compound, symmetry, system, method, result
ordered W0.4Mo0.6, C2/m, +1.5% [100] uniaxial strain, GGA-PBEsol, volume 16 A^3/atom
Hf2SSe3, -, sheet, HSEsol, IP 6.3 eV
ordered GeSe0.5Te0.5, -, "2D sheet, biaxially strained in plane by +2%", r2SCAN+rVV10, electron effective mass 0.21 m_0
Ga2BC2, I4/mmm, -, PET-OMAD-S (machine-learned potential), heat of formation 0.7 eV/atom
MgH4ZnO4, P2/m, +2.4% biaxial strain in the (100) plane, PBE+D3(BJ), volume 8 A^3/atom
HgBr2, -, sheet, TPSS, CBM depth below vacuum 4.9 eV
PbCd4S5, I4/mmm, -, SCAN, theoretical E_gap 0.0 eV
Hf2N2O, I4/mmm, -, GGA-PBEsol, crystallographic density Dx 7.829 g/cm3; average nearest-neighbor distance ⟨dNN⟩ 2.012 Å; lattice parameter a 3.966 Å; lattice parameter c 10.81 Å; ⟨d⟩ from the Hf site to its 4 NNs 2.079 Å